Calculated properties

Formula  Symmetry  Theory  Remark  Result  experiment
Ge1 O3 Sr1  P-1  HSE06  -  optical permittivity ε_opt 2.90; index of refraction 1.70; birefringence Δn 0.018; below-gap reflectance 0.068; electronic polarizability α_e 6.97 Å³ per formula unit  -
In2 S2 Te1  I41md  HSE06  -  optical permittivity ε_opt 5.34; index of refraction 2.31; birefringence Δn 0.057; below-gap reflectance 0.157; electronic polarizability α_e 21.9 Å³ per formula unit  -
Ge1 In1 Te3  R-3  r²SCAN and r²SCAN+rVV10  -  optical permittivity ε_opt 11.8; phonon contribution to the static permittivity 6.12; index of refraction 3.43; birefringence Δn 0.695; below-gap reflectance 0.301; electronic polarizability α_e 29.7 Å³ per formula unit  -
Ag4 O5 Te1  I4/m  HSE06  -  optical permittivity ε_opt 5.93; index of refraction 2.44; birefringence Δn 0.091; below-gap reflectance 0.175; electronic polarizability α_e 20.4 Å³ per formula unit  -
CaTiVO5  C2/c  r²SCAN+U and HSE06  -  optical permittivity ε_opt 4.68; index of refraction 2.16; birefringence Δn 0.106; below-gap reflectance 0.135; electronic polarizability α_e 12.9 Å³ per formula unit; highest polar LO phonon frequency 884 cm⁻¹  -
BiGaTeO6  P-31c  HSE06  -  optical permittivity ε_opt 4.43; index of refraction 2.10; birefringence Δn 0.006; below-gap reflectance 0.127; electronic polarizability α_e 14.7 Å³ per formula unit  -
double perovskite Ca2CrTaO6  -  r²SCAN+U and HSE06  -  optical permittivity ε_opt 4.39; phonon contribution to the static permittivity 15.6; index of refraction 2.09; birefringence Δn 0.012; below-gap reflectance 0.125; electronic polarizability α_e 14.5 Å³ per formula unit  -
La3 O6 Sc1  R-3  r2SCAN  -  optical permittivity ε_opt 4.10; phonon contribution to the static permittivity 14.1; index of refraction 2.03; birefringence Δn 0.035; below-gap reflectance 0.115; electronic polarizability α_e 20.0 Å³ per formula unit  -
K2 O8 P2 V1  P4bm  HSE06  -  optical permittivity ε_opt 2.51; index of refraction 1.58; birefringence Δn 0.061; below-gap reflectance 0.051; electronic polarizability α_e 14.8 Å³ per formula unit  -
tetragonal Mg2TiO4  -  HSE06  -  optical permittivity ε_opt 3.58; index of refraction 1.89; birefringence Δn 0.018; below-gap reflectance 0.095; electronic polarizability α_e 8.28 Å³ per formula unit  Mg2TiO4 (cubic, Fd-3m): refractive index = 1.959 (at 589 nm)
Al1 Cs1 O8 S2  P-3m1  r2SCAN  has imaginary modes  optical permittivity ε_opt 2.29; index of refraction 1.51; birefringence Δn 0.001; below-gap reflectance 0.042; electronic polarizability α_e 13.3 Å³ per formula unit; highest polar LO phonon frequency 1305 cm⁻¹  -
Dy2OS2  Pnma  HSE06  -  optical permittivity ε_opt 5.36; index of refraction 2.31; birefringence Δn 0.140; below-gap reflectance 0.157; electronic polarizability α_e 14.0 Å³ per formula unit  -
Gd1 La15 O24  C2  r²SCAN and HSE06  -  optical permittivity ε_opt 3.73; phonon contribution to the static permittivity 13.2; index of refraction 1.93; birefringence Δn 0.001; below-gap reflectance 0.101; electronic polarizability α_e 83.0 Å³ per formula unit  -
In2SiS3  P-1  r²SCAN and r²SCAN+rVV10  -  optical permittivity ε_opt 8.49; phonon contribution to the static permittivity 18.3; index of refraction 2.91; birefringence Δn 0.526; below-gap reflectance 0.239; electronic polarizability α_e 25.6 Å³ per formula unit  -
Cl2 Fe2 O4 Sr3  I4/mmm  HSE06  -  optical permittivity ε_opt 3.93; index of refraction 1.98; birefringence Δn 0.054; below-gap reflectance 0.109; electronic polarizability α_e 21.6 Å³ per formula unit  -
As2 O8 Sr1 V1  C2/m  HSE06  -  optical permittivity ε_opt 3.51; index of refraction 1.87; birefringence Δn 0.116; below-gap reflectance 0.092; electronic polarizability α_e 17.7 Å³ per formula unit  -